A H interstitial defect (H<sub>i</sub>) in rhombohedral perovskite LaAlO<sub>3</sub> (charge +1, atom: Al with 6 O at 1.81 to 2.07 Å, 2.0 Å from the defect) was studied in r²SCAN, where its net Bader charge on Al in the ground state equals 2.51 e and its Bader charge difference Δq of Al (defective minus pristine crystal) equals -0.01 e. Within PBE0-D3(BJ)//ωB97X-D3(BJ), the gas-phase dissociative electron attachment e⁻ + Si(GeH3)(OMe)3 → Si(GeH3)(OMe)2⁻ + OCH3 (remark: not checked against measurements) is found to have a thermodynamic threshold energy at 0 K of 3.19 eV. Within HISS, As on Si's site next to interstitial H in alpha-quartz SiO2 (P3221) (net spin 1 μB at charge +1 and 0 μB at charge 0, in a metastable form at charge 0) (remark: one charge is never the lowest (negative U); this method missed its lab check) is found to have a (0/+) charge transition level above the VBM of 2.75 eV and a donor ionization energy (0/+) of 6.22 eV. An O atom (bonded to 3 In; 3.90 Å from the defect) at interstitial H (charge -1; as H on metal; nearest metals In at 1.8 Å, Ga at 1.8 Å, Zn at 2.8 Å, Ga at 3.0 Å and In at 3.1 Å) in amorphous indium gallium zinc oxide with an atomic ratio of In:Ga:Zn = 2:3:1 was studied in r²SCAN (remark: such values missed their lab check; a learned potential made the glass; usually not the lowest form at this charge), where its ¹⁷O QCC (C_Q) equals 5.36 MHz and its asymmetry parameter η of the electric field gradient tensor equals 0.83. The band of the symmetric Si-H stretch of SiH3 bonded to Ge (one mode per cell) at the reacting site after the step SiH4(g) → SiH3* + H* (at neighbouring atoms of two dimers in one row (bare Ge and bare Ge)) on (2×1) reconstruction of clean Si(001) (2.4 nm² cell) was studied in r2SCAN+rVV10 (remark: the product may have lower forms), where its harmonic frequency equals 2207 cm⁻¹, its Morse estimate of the anharmonic vibrational wave number equals 2130 cm⁻¹ and its ν̃_harm with H replaced by ²H equals 1569 cm⁻¹. Within scalar-relativistic r2SCAN, the chlorine–krypton neutral-atom pair in isolation (lowest electronic state found, the interaction energy over the bare nuclei's repulsion) (remark: not checked against measurements) is found to have a screening function χ at an internuclear separation of 1.1 Å of 0.0104, a screening function χ at an internuclear separation of 1.2 Å of 0.00754, a screening function χ at an internuclear separation of 1.3 Å of 0.00551, a screening function χ at an internuclear separation of 1.4 Å of 0.00409, a screening function χ at an internuclear separation of 1.5 Å of 0.00311 and a screening function χ at an internuclear separation of 1.6 Å of 0.00232. Within scalar-relativistic r2SCAN, an isolated pair of neutral Kr and Ta atoms (lowest electronic state found, positive if the Ta end is positive) is found to have a μ at 1.4 Å separation of -0.55 D, a μ at 1.5 Å separation of -0.71 D, a μ at 1.6 Å separation of -0.98 D, a μ at 1.8 Å separation of -1.49 D, a μ at 2 Å separation of -2.08 D and a μ at 2.2 Å separation of -1.92 D. C_Si at the CoSi<sub>2</sub>(111)/3C-SiC(111) coincidence interface with Si termination on both sides (substituting on the most compressed Si site, one solute atom per 1.10 nm², matched at 9:13 surface cells, rotated by 13.9°, SiC strained by 1.5% and 1.5%) was studied in r²SCAN (remark: not checked against measurements; an idealized interface, with no sites tried inside the SiC), where its segregation energy E<sub>seg</sub> (zero: solute substituting in bulk CoSi<sub>2</sub>, negative: bound) equals 0.80 eV. The reaction Si-C + H2O → Si-OH + H-C of one molecule with one Si-C bond in hydrogenated amorphous silicon carbon nitride (SiCN:H) with 39 at.% H (model composition Si<sub>36</sub>N<sub>22</sub>C<sub>28</sub>H<sub>54</sub>) (at one 1.92 Å bond picked for a low transition state, with the attacked Si bonded to 2 N and 2 C, and the leaving C to 1 H and 3 Si at angles of 93°, 102° and 146° to the bond) was studied in rev-vdW-DF2 on r2SCAN+rVV10 geometries (remark: barely checked against measurements; the glass is a bond-switching model; probably about 0.2 eV too low, to judge by coupled cluster on molecules), where its E<sub>TS</sub> (vs. free gas + empty glass) equals 0.63 eV and its reaction barrier measured from the molecule's most stable state beside the bond equals 1.02 eV. the coincidence interface of Ir(111) with Al-terminated α-Al2O3(0001) (matched at 3:1 surface cells, rotated by 30°, Al2O3 strained by -1.1% and -1.1%) was studied in r²SCAN (remark: an idealized interface), where its nearest-neighbor Ir-Al distance across the interface equals 2.61 Å and its nearest-neighbor Ir-O distance across the interface equals 2.55 Å. The reaction HfCp(NMe2)3 → Hf(C5H5)(NMe2)2* + NMe2* (HfCp(NMe2)3 = (cyclopentadienyl)tris(dimethylamido)hafnium) at a full inhibitor layer of 1,3-dimethylimidazol-2-ylidene (bound by IMe → C5H7N2* + ½ H2; 3.4 per nm²) on clean W(110) (1.48 nm² cell) was studied in r2SCAN+rVV10 (remark: not checked against measurements; from a constrained structure, not a true saddle; the inhibitors move aside, over an unknown barrier), where its ΔE<sub>TS</sub> (vs. separated reactants) equals 4.82 eV, its activation energy E<sub>a</sub> referenced to the adsorbed state equals 5.66 eV and its ΔE<sub>TS</sub> = E<sub>TS</sub>(with inhibitor) − E<sub>TS</sub>(without inhibitor), best site on each surface equals 7.79 eV. Within r2SCAN+rVV10 on rescaled r2SCAN geometries, vacancy-trapped carbon in Mo (Im-3m) (vacancies in equilibrium, under 1 bar each of CH4 and H2, if no compound forms) (remark: not checked against measurements) is found to have a common logarithm of the equilibrium C-to-host atom ratio in solid solution at 100 °C of -44.9, a common logarithm of the equilibrium C-to-host atom ratio in solid solution at 400 °C of -22.2 and a common logarithm of the equilibrium C-to-host atom ratio in solid solution at 800 °C of -11.4. Within rev-vdW-DF2, atomic F adlayer on Co(0001) (0.85 nm² cell) (remark: not checked against measurements) is found to have an adlayer formation energy per adsorbate at 15.3/nm², with gas-phase F<sub>2</sub> as the reference state of -2.91 eV and an adlayer formation energy per adsorbate at 18.8/nm², with gas-phase F<sub>2</sub> as the reference state of -2.69 eV. Within r²SCAN, an O atom (bonded to 3 Ga; 3.17 Å from the defect) at interstitial H (charge +1; as a hydroxyl; nearest metals Ga at 2.3 Å, Ga at 2.5 Å, Ga at 2.5 Å, In at 2.6 Å and Zn at 3.0 Å) in amorphous indium gallium zinc oxide with an atomic ratio of In:Ga:Zn = 2:2:1 (remark: not checked against measurements; a learned potential made the glass; without the cell's charged background, about 0.2 eV higher per unit of positive charge; with the core hole its sign may differ) is found to have an initial-state chemical shift of the O 1s binding energy from its mean in the defect-free film of 0.12 eV and an initial-state O 1s core-level shift (CLS) from the same atom's binding energy in the pristine structure of 0.34 eV. Bi9I2 (P21/m) (r2SCAN structure, axes b < a < c) was studied in HSE06 + Boltzmann transport with a constant mean free path (remark: the same calculation in r2SCAN missed its lab check; without dispersion, so weakly bound layers or chains may lie too far apart; the mean Hall coefficient's sign depends on the scattering that is assumed; so anisotropic that a polycrystal's value can lie far from the mean), where its ordinary Hall coefficient R<sub>0</sub> in the weak-field limit at 295 K, averaged over directions (negative for electron-like carriers) equals 9.52 ×10⁻¹⁰ m³/C. Within rev-vdW-DF2, the surface reaction TaBr<sub>5</sub>* + Si* → TaBr<sub>4</sub>* + SiBr* on the Si-terminated TaSi<sub>2</sub>(10-12) surface (remark: the barrier may be far too high, as the path may not begin at the reactant's lowest pose) is found to have a breaking Ta-Br bond distance at the TS of 2.85 Å, a d(Br–Si) at the transition state for the incipient bond of 2.72 Å, a TS imaginary mode frequency with a frozen slab (absolute value) of 37 cm⁻¹, a Q<sub>ads</sub>^TS (Bader, net) of -0.65 e and a ΔZPE‡ (forward) of -0.01 eV.